Relaxed structures from a DFT study of Si on Ga's site at the Ga core of the Lomer edge dislocation in GaAs (F-43m)

They can include metastable forms and reference structures, such as a clean host or a free molecule. Learned potentials proposed many of the starting structures, and made any amorphous part.

The defect in the dipole's cell (As280Ga279Si, net moment 1 μB), relaxed in r2SCAN:
560
Lattice="19.9079 -20.1493 -2.0116 19.9108 20.1493 1.9971 0 0 16.0337" pbc="T T T"
Ga 19.949 -18.001 -0.008
As 22.044 -16.562 -0.009
As 18.08 -16.501 -0.007
Ga 24.436 -12.286 -0.01
Ga 20.447 -12.244 -0.007
Ga 16.548 -12.143 -0.006
Ga 12.632 -11.983 -0.004
As 26.512 -10.888 -0.011
As 18.533 -10.753 -0.005
As 22.46 -10.81 -0.008
As 10.615 -10.677 -0.002
As 14.639 -10.681 -0.004
Ga 8.633 -6.671 -0.008
Ga 12.604 -6.682 -0.006
Ga 16.496 -6.555 -0.012
Ga 20.378 -6.478 -0.007
Ga 24.389 -6.468 -0.009
Ga 28.48 -6.385 -0.01
Ga 32.574 -6.385 -0.011
As 10.625 -5.363 -0.001
As 6.731 -5.216 -0.007
As 14.493 -5.21 -0.013
As 18.36 -5.039 -0.004
As 22.324 -5.027 -0.008
As 26.365 -4.976 -0.009
As 34.688 -4.976 -0.013
As 30.526 -4.866 -0.011
Ga 9.379 -1.222 0.004
Ga 11.81 -1.186 0
Ga 5.545 -0.818 0.001
Ga 15.685 -0.818 0.002
Ga 1.536 -0.739 0
Ga 19.698 -0.74 -0.006
Ga 23.734 -0.697 -0.007
Ga 37.319 -0.696 -0.015
Ga 27.807 -0.624 -0.01
Ga 33.244 -0.623 -0.012
As 19.553 -19.401 1.996
Ga 18.299 -15.089 1.998
Ga 22.258 -15.139 1.996
As 20.333 -13.664 1.998
As 24.347 -13.738 1.995
As 16.478 -13.518 1.999
Ga 18.53 -9.354 1.995
Ga 22.463 -9.365 1.996
Ga 26.505 -9.398 1.994
Ga 10.615 -9.332 1.999
Ga 14.629 -9.334 1.998
As 8.609 -8.011 1.999
As 12.626 -8.016 2
As 16.573 -7.924 1.995
As 20.475 -7.9 1.997
As 24.47 -7.928 1.995
As 28.51 -7.882 1.994
Ga 10.617 -4.022 2
Ga 6.839 -3.86 2.003
Ga 14.388 -3.856 2
Ga 18.169 -3.624 1.999
Ga 22.139 -3.595 1.996
Ga 26.23 -3.519 1.995
Ga 34.822 -3.517 1.991
Ga 30.526 -3.367 1.993
As 8.789 -2.511 1.998
As 12.44 -2.505 1.981
As 5.116 -2.213 2.002
As 16.114 -2.213 2.001
As 20.053 -2.145 1.997
As 24.063 -2.117 1.997
As 36.989 -2.116 1.989
As 28.222 -2.018 1.994
As 32.828 -2.017 1.992
Ga 8.183 1.917 2.006
Ga 13.039 1.921 2.008
Ga 4.053 2.102 2.005
Ga 17.178 2.102 1.999
Ga 21.193 2.148 1.998
Ga 25.118 2.21 1.996
Ga 35.934 2.211 1.991
Ga 28.793 2.674 1.995
Ga 32.261 2.677 1.991
As 10.615 3.11 2.003
As 6.241 3.47 2.003
As 14.987 3.466 2
As 19.096 3.585 1.999
As 23.061 3.648 1.997
As 26.77 3.93 1.996
As 34.284 3.932 1.992
As 30.526 4.274 1.994
Ga 8.603 7.721 2.002
Ga 12.633 7.721 2.001
Ga 16.703 7.858 1.996
Ga 20.695 7.904 1.996
Ga 24.594 8.006 1.997
Ga 28.509 8.166 1.995
As 10.617 9.242 2
As 14.631 9.26 2
As 18.68 9.334 1.996
As 22.608 9.396 1.996
As 26.503 9.469 1.997
Ga 24.644 13.589 1.992
Ga 16.756 13.683 1.999
Ga 20.767 13.673 1.997
As 18.821 15.123 1.998
As 22.785 15.112 1.996
Ga 19.949 -18.001 4
As 22.044 -16.563 3.999
As 18.08 -16.501 4.001
Ga 24.436 -12.286 3.999
Ga 20.444 -12.241 4.001
Ga 16.548 -12.141 4.002
Ga 12.631 -11.979 4.003
As 26.512 -10.888 3.998
As 22.459 -10.81 4.001
As 10.615 -10.672 4.004
As 14.639 -10.678 4.003
As 18.53 -10.747 4.001
Ga 8.633 -6.67 4.005
Ga 12.599 -6.673 4.003
Ga 16.499 -6.559 4.003
Ga 20.376 -6.475 4.001
Ga 24.389 -6.467 3.999
Ga 28.479 -6.384 3.998
Ga 32.574 -6.385 3.997
As 10.617 -5.357 4.002
As 6.726 -5.221 4.007
As 14.501 -5.218 4.005
As 18.359 -5.037 4.002
As 22.325 -5.027 4
As 26.365 -4.977 4
As 34.687 -4.976 3.995
As 30.526 -4.866 3.997
Ga 9.396 -1.234 4.002
Ga 11.831 -1.233 4.003
Ga 5.546 -0.82 4.006
Ga 15.683 -0.816 4.002
Ga 1.536 -0.74 4.008
Ga 19.697 -0.74 4.001
Ga 23.734 -0.698 4.001
Ga 37.318 -0.696 3.994
Ga 27.807 -0.624 3.998
Ga 33.243 -0.623 3.996
As 7.748 0.529 4.005
As 13.481 0.53 4.003
As 3.675 0.698 4.008
As 17.556 0.698 4.001
As 21.589 0.748 4.002
As 25.617 0.828 4
As 35.435 0.83 3.995
As 29.284 1.336 3.999
As 31.772 1.341 3.995
Ga 10.617 4.641 4.005
Ga 6.405 4.914 4.007
Ga 14.827 4.914 4.003
Ga 18.883 5.008 4.003
Ga 22.843 5.061 4.001
Ga 26.679 5.301 4
Ga 34.374 5.303 3.996
Ga 30.526 5.572 3.998
As 8.583 6.214 4.005
As 12.65 6.214 4.004
As 16.793 6.407 4.004
As 20.808 6.483 4.002
As 24.665 6.631 4.001
As 28.516 6.835 3.999
As 32.536 6.835 3.997
Ga 10.619 10.748 4.005
Ga 14.639 10.751 4.004
Ga 18.678 10.78 4.002
Ga 22.61 10.791 3.999
Ga 26.516 10.819 3.998
As 16.673 12.221 4.003
As 20.666 12.247 4.001
As 24.565 12.22 3.998
As 12.634 12.266 4.004
Ga 22.975 16.524 4.001
Ga 19.006 16.555 4.002
As 21.091 18.004 4.001
As 19.553 -19.401 6.005
Ga 18.3 -15.089 6.005
Ga 22.26 -15.14 6.003
As 20.335 -13.665 6.004
As 24.349 -13.74 6.004
As 16.478 -13.518 6.005
Ga 18.531 -9.354 6.007
Ga 22.463 -9.364 6.004
Ga 26.506 -9.398 6.002
Ga 10.615 -9.331 6.009
Ga 14.629 -9.334 6.007
As 8.609 -8.01 6.011
As 12.626 -8.016 6.006
As 16.575 -7.925 6.01
As 20.475 -7.9 6.004
As 24.471 -7.928 6.003
As 28.51 -7.882 6.002
Ga 10.617 -4.026 6.007
Ga 6.838 -3.86 6.011
Ga 14.39 -3.856 6.01
Ga 18.171 -3.624 6.004
Ga 22.14 -3.596 6.004
Ga 26.231 -3.519 6.004
Ga 34.822 -3.517 5.999
Ga 30.526 -3.367 6.001
As 8.791 -2.513 6.006
As 12.439 -2.508 6.024
As 5.115 -2.213 6.01
As 16.116 -2.213 6.003
As 20.054 -2.146 6.005
As 24.063 -2.117 6.005
As 36.988 -2.116 5.998
As 28.223 -2.018 6.002
As 32.828 -2.017 6.001
Ga 8.182 1.914 6.006
Ga 13.041 1.92 6
Ga 4.053 2.101 6.011
Ga 17.178 2.102 6.004
Ga 21.193 2.148 6.006
Ga 25.118 2.21 6.004
Ga 35.935 2.211 5.999
Ga 28.793 2.674 6.003
Ga 32.261 2.677 6
As 10.615 3.109 6.007
As 6.241 3.469 6.01
As 14.988 3.466 6.007
As 19.096 3.585 6.007
As 23.061 3.648 6.005
As 26.77 3.929 6.004
As 34.284 3.932 6
As 30.526 4.273 6.001
Ga 8.602 7.721 6.009
Ga 12.633 7.721 6.008
Ga 16.704 7.857 6.011
Ga 20.697 7.906 6.006
Ga 24.597 8.01 6.004
Ga 28.511 8.169 6.003
As 10.617 9.242 6.009
As 14.631 9.26 6.009
As 18.68 9.335 6.008
As 22.61 9.399 6.005
As 26.506 9.475 6.003
Ga 24.641 13.587 6.004
Ga 16.755 13.682 6.007
Ga 20.766 13.673 6.005
As 18.819 15.123 6.006
As 22.782 15.111 6.004
Ga 19.952 -18.001 8.008
As 22.047 -16.563 8.008
As 18.082 -16.501 8.01
Ga 24.436 -12.285 8.007
Ga 20.448 -12.245 8.008
Ga 16.548 -12.143 8.01
Ga 12.631 -11.983 8.011
As 26.513 -10.888 8.006
As 18.534 -10.753 8.008
As 22.46 -10.81 8.008
As 10.615 -10.677 8.011
As 14.639 -10.681 8.009
Ga 8.633 -6.672 8.017
Ga 12.604 -6.682 8.013
Ga 16.497 -6.556 8.017
Ga 20.378 -6.478 8.008
Ga 24.39 -6.468 8.007
Ga 28.48 -6.385 8.006
Ga 32.574 -6.384 8.005
As 10.625 -5.363 8.01
As 6.732 -5.216 8.019
As 14.495 -5.211 8.02
As 18.361 -5.04 8.007
As 22.325 -5.028 8.008
As 26.365 -4.977 8.008
As 34.688 -4.976 8.004
As 30.526 -4.866 8.006
Ga 9.382 -1.229 8.004
Ga 11.812 -1.196 8.01
Ga 5.544 -0.82 8.012
Ga 15.688 -0.821 8.003
Ga 1.536 -0.74 8.016
Ga 19.698 -0.741 8.008
Ga 23.734 -0.698 8.009
Ga 37.319 -0.696 8.002
Ga 27.807 -0.624 8.007
Ga 33.244 -0.624 8.005
As 7.742 0.535 8.014
As 13.487 0.535 8.007
As 3.675 0.699 8.016
As 17.556 0.698 8.009
As 21.588 0.748 8.01
As 25.616 0.829 8.008
As 35.436 0.83 8.004
As 29.284 1.336 8.007
As 31.772 1.34 8.004
Ga 10.618 4.644 8.005
Ga 6.407 4.91 8.014
Ga 14.817 4.898 8.019
Ga 18.88 5.007 8.012
Ga 22.842 5.06 8.008
Ga 26.679 5.301 8.007
Ga 34.374 5.303 8.003
Ga 30.526 5.572 8.005
As 8.583 6.214 8.013
As 12.649 6.214 8.013
As 16.785 6.398 8.018
As 20.805 6.482 8.01
As 24.664 6.631 8.007
As 28.516 6.834 8.006
As 32.536 6.835 8.004
Ga 10.618 10.749 8.013
Ga 14.639 10.752 8.013
Ga 18.679 10.784 8.011
Ga 22.61 10.792 8.01
Ga 26.516 10.819 8.009
As 16.673 12.221 8.012
As 20.667 12.249 8.01
As 24.565 12.22 8.01
As 12.634 12.267 8.013
Ga 22.974 16.524 8.008
Ga 19.005 16.555 8.01
As 21.09 18.004 8.009
As 19.563 -19.402 10.013
Ga 18.301 -15.089 10.014
Ga 22.26 -15.14 10.012
As 20.335 -13.665 10.013
As 24.349 -13.738 10.011
As 16.479 -13.519 10.014
Ga 18.538 -9.362 10.012
Ga 22.465 -9.366 10.012
Ga 26.506 -9.398 10.01
Ga 10.614 -9.34 10.016
Ga 14.632 -9.34 10.015
As 8.606 -8.022 10.015
As 12.626 -8.026 10.014
As 16.581 -7.936 10.012
As 20.477 -7.901 10.013
As 24.472 -7.929 10.012
As 28.511 -7.882 10.01
Ga 10.603 -4.055 10.024
Ga 6.839 -3.859 10.028
Ga 14.414 -3.867 10.04
Ga 18.18 -3.634 10.012
Ga 22.141 -3.597 10.012
Ga 26.231 -3.519 10.012
Ga 34.823 -3.517 10.008
Ga 30.527 -3.367 10.01
As 8.806 -2.514 10.012
As 12.431 -2.512 10.045
As 5.122 -2.209 10.021
As 16.125 -2.216 10.007
As 20.055 -2.146 10.013
As 24.063 -2.117 10.014
As 36.991 -2.116 10.006
As 28.222 -2.017 10.011
As 32.829 -2.017 10.009
Ga 8.194 1.917 10.013
Ga 13.004 1.905 10.001
Ga 4.058 2.102 10.019
Ga 17.172 2.099 10.012
Ga 21.189 2.148 10.014
Ga 25.116 2.21 10.012
Ga 35.936 2.211 10.007
Ga 28.793 2.674 10.012
Ga 32.261 2.677 10.008
As 10.61 3.116 10.014
As 14.969 3.444 10.031
As 6.247 3.466 10.021
As 19.09 3.583 10.016
As 23.059 3.648 10.013
As 26.769 3.929 10.012
As 34.285 3.932 10.008
As 30.526 4.274 10.009
Ga 8.603 7.721 10.017
Ga 12.631 7.723 10.016
Ga 16.705 7.861 10.016
Ga 20.695 7.904 10.013
Ga 24.594 8.006 10.012
Ga 28.51 8.166 10.01
As 10.617 9.243 10.017
As 14.63 9.261 10.017
As 18.681 9.337 10.015
As 22.608 9.396 10.013
As 26.503 9.469 10.01
Ga 24.644 13.59 10.015
Ga 16.756 13.683 10.016
Ga 20.768 13.673 10.014
As 18.82 15.123 10.015
As 22.785 15.112 10.013
Ga 19.952 -18.001 12.017
As 22.048 -16.564 12.015
As 18.082 -16.501 12.018
Ga 24.437 -12.286 12.015
Ga 20.448 -12.245 12.018
Ga 16.55 -12.144 12.018
Ga 12.632 -11.984 12.02
As 26.512 -10.888 12.014
As 18.534 -10.753 12.018
As 22.46 -10.81 12.017
As 10.615 -10.678 12.021
As 14.639 -10.683 12.019
Ga 8.623 -6.691 12.022
Ga 12.6 -6.695 12.021
Ga 16.516 -6.576 12.019
Ga 20.382 -6.48 12.017
Ga 24.391 -6.468 12.016
Ga 28.48 -6.385 12.015
Ga 32.574 -6.384 12.014
As 10.614 -5.383 12.024
As 6.727 -5.229 12.022
As 14.509 -5.246 12.02
As 18.364 -5.042 12.018
As 22.326 -5.028 12.017
As 26.365 -4.977 12.017
As 34.688 -4.976 12.012
As 30.527 -4.866 12.014
Ga 9.422 -1.277 12.024
Si 11.893 -1.325 12.025
Ga 15.7 -0.85 12.019
Ga 5.573 -0.822 12.023
Ga 1.549 -0.74 12.025
Ga 19.693 -0.745 12.018
Ga 23.731 -0.698 12.018
Ga 37.324 -0.696 12.01
Ga 27.805 -0.624 12.015
Ga 33.246 -0.623 12.013
As 7.808 0.527 12.024
As 13.433 0.473 12.021
As 3.699 0.698 12.025
As 17.542 0.699 12.018
As 21.581 0.748 12.018
As 25.614 0.829 12.016
As 35.44 0.83 12.012
As 29.284 1.336 12.016
As 31.773 1.34 12.012
Ga 10.617 4.645 12.022
Ga 6.406 4.914 12.023
Ga 14.821 4.911 12.02
Ga 18.88 5.008 12.019
Ga 22.841 5.06 12.017
Ga 26.678 5.301 12.016
Ga 34.375 5.303 12.012
Ga 30.526 5.572 12.014
As 8.583 6.215 12.022
As 12.649 6.217 12.021
As 16.789 6.405 12.02
As 20.805 6.482 12.018
As 24.664 6.63 12.016
As 28.516 6.833 12.014
As 32.536 6.834 12.012
Ga 10.618 10.749 12.021
Ga 14.638 10.752 12.021
Ga 18.678 10.783 12.019
Ga 22.607 10.789 12.017
Ga 26.511 10.812 12.015
As 16.672 12.221 12.02
As 20.666 12.248 12.018
As 24.562 12.216 12.015
As 12.633 12.267 12.021
Ga 22.978 16.524 12.018
Ga 19.008 16.555 12.019
As 21.095 18.005 12.018
As 19.553 -19.401 14.021
Ga 18.3 -15.09 14.023
Ga 22.26 -15.14 14.02
As 20.335 -13.665 14.022
As 24.35 -13.74 14.019
As 16.479 -13.519 14.023
Ga 18.537 -9.362 14.024
Ga 22.465 -9.365 14.021
Ga 26.506 -9.398 14.019
Ga 10.614 -9.34 14.026
Ga 14.632 -9.34 14.024
As 8.606 -8.022 14.029
As 12.625 -8.026 14.027
As 16.58 -7.935 14.026
As 20.476 -7.901 14.023
As 24.471 -7.929 14.02
As 28.511 -7.882 14.019
Ga 10.601 -4.052 14.022
Ga 6.838 -3.861 14.017
Ga 14.412 -3.867 14.001
Ga 18.178 -3.634 14.025
Ga 22.14 -3.597 14.021
Ga 26.23 -3.519 14.021
Ga 34.823 -3.517 14.016
Ga 30.527 -3.367 14.018
As 8.803 -2.513 14.034
As 12.432 -2.512 14.004
As 5.123 -2.209 14.027
As 16.123 -2.215 14.032
As 20.053 -2.146 14.023
As 24.062 -2.117 14.022
As 36.992 -2.115 14.014
As 28.222 -2.017 14.019
As 32.83 -2.017 14.017
Ga 8.195 1.92 14.032
Ga 13.004 1.91 14.039
Ga 4.058 2.102 14.03
Ga 17.172 2.099 14.024
Ga 21.189 2.148 14.023
Ga 25.116 2.21 14.021
Ga 35.936 2.211 14.016
Ga 28.793 2.674 14.02
Ga 32.261 2.677 14.016
As 10.61 3.118 14.03
As 14.97 3.447 14.01
As 6.248 3.467 14.024
As 19.09 3.583 14.023
As 23.059 3.647 14.021
As 26.769 3.929 14.02
As 34.285 3.932 14.016
As 30.526 4.273 14.018
Ga 8.603 7.721 14.027
Ga 12.631 7.723 14.026
Ga 16.704 7.86 14.024
Ga 20.695 7.904 14.022
Ga 24.594 8.006 14.021
Ga 28.509 8.165 14.019
As 10.617 9.243 14.026
As 14.63 9.261 14.025
As 18.681 9.336 14.023
As 22.608 9.396 14.021
As 26.503 9.469 14.02
Ga 24.637 13.583 14.019
Ga 16.756 13.683 14.024
Ga 20.766 13.672 14.022
As 18.82 15.123 14.023
As 22.783 15.111 14.021
As 7.741 0.543 16.032
As 13.486 0.541 16.033
As 3.675 0.7 16.033
As 17.556 0.699 16.027
As 21.588 0.748 16.027
As 25.616 0.829 16.025
As 35.436 0.83 16.02
As 29.284 1.337 16.024
As 31.772 1.341 16.021
Ga 10.617 4.645 16.039
Ga 6.407 4.911 16.031
Ga 14.817 4.9 16.023
Ga 18.88 5.007 16.027
Ga 22.841 5.06 16.026
Ga 26.678 5.301 16.025
Ga 34.375 5.303 16.021
Ga 30.526 5.572 16.023
As 8.583 6.215 16.031
As 12.649 6.215 16.029
As 16.786 6.399 16.023
As 20.805 6.482 16.025
As 24.664 6.63 16.025
As 28.516 6.834 16.024
As 32.536 6.834 16.022
Ga 10.618 10.749 16.031
Ga 14.639 10.752 16.029
Ga 18.679 10.783 16.027
Ga 22.607 10.789 16.026
Ga 26.511 10.812 16.025
As 16.673 12.221 16.028
As 20.667 12.248 16.026
As 24.563 12.217 16.025
As 12.634 12.267 16.03
Ga 22.978 16.524 16.025
Ga 19.009 16.555 16.027
As 21.096 18.005 16.026
